r²SCAN gives LaPdP [P6_3/mmc, No. 194] a formation energy of -1.45 eV/atom.
BLYP+D3(BJ) predicts that BaSrZnSeO6 [F-43m, No. 216] has a formation energy of -1.88 eV/atom.
MACE-MPA-0 (machine-learned potential) predicts that BaMgAu2 [R-3m, No. 166] has a formation energy of -0.66 eV/atom.
PET-OMat-S (machine-learned potential) gives Cd5PbS6 [C2/m, No. 12] a formation energy of -0.51 eV/atom.
BLYP predicts that BaPtAuBi2 [P21/m] (remark: doubtful: it includes the strain energy of another functional's geometry) has a formation energy of -0.57 eV/atom.
MS0 gives La2Pd2Sn [P4/mbm, No. 127] (remark: doubtful: it includes the strain energy of another functional's geometry) a formation energy of -0.96 eV/atom.
GGA-PBEsol predicts that BeZn2SeTe2 [P3m1, No. 156] has a formation energy of -0.46 eV/atom.
PBEsol+D3(BJ) predicts that RbICl [Cmcm, No. 63] (remark: doubtful: it includes the strain energy of another functional's geometry) has a formation energy of -1.43 eV/atom.
TM gives Sc3PTe [P2_1/m, No. 11] (remark: doubtful: it includes the strain energy of another functional's geometry) a formation energy of -1.15 eV/atom.
r²SCAN+D3(BJ) predicts that W2MoS4Te2 [Cm] has a formation energy of -0.69 eV/atom.
MS1 predicts that Al2TaNbO8 [Cm] (remark: doubtful: it includes the strain energy of another functional's geometry) has a formation energy of -3.02 eV/atom.
DFT-LDA predicts that CaY6Se8 [Fm-3m, No. 225] (remark: doubtful: it includes the strain energy of another functional's geometry) has a formation energy of -1.95 eV/atom.
GGA-PBEsol gives BaCu2PdO4 [Ama2, No. 40] a formation energy of -1.04 eV/atom.
r²SCAN gives Zn4SSePo2 [I-42m] a formation energy of -0.54 eV/atom.
r²SCAN predicts that IrGaGe2 [Cmcm, No. 63] has a formation energy of -0.19 eV/atom.
SevenNet-0 (machine-learned potential) predicts that Ba3Ta2O7 [I4/mmm, No. 139] has a formation energy of -2.87 eV/atom.
HSE predicts that CsYMnBr6 [P312, No. 149] has a formation energy of -1.90 eV/atom.
GGA-PBEsol predicts that CsK2At3 [P-3m1] has a formation energy of -1.45 eV/atom.
GGA-PBEsol gives Cu5AuSn2 [Amm2, No. 38] a formation energy of -0.03 eV/atom.
GGA-PBEsol predicts that Mg6Y2Zr [P6/mmm, No. 191] has a formation energy of 0.00 eV/atom.
r²SCAN+rVV10 gives V2MnPd8 [C2/m, No. 12] (remark: doubtful: it includes the strain energy of another functional's geometry) a formation energy of -0.29 eV/atom.
HSE predicts that LaLu2AlO6 [Pmn2_1, No. 31] has a formation energy of -3.28 eV/atom.
DFT-LDA gives Ta4C5 [I4/m, No. 87] (remark: doubtful: it includes the strain energy of another functional's geometry) a formation energy of -0.17 eV/atom.
MS-PBEl predicts that Sc3Pd2AlGa3 [P-6] (remark: doubtful: it includes the strain energy of another functional's geometry) has a formation energy of -0.80 eV/atom.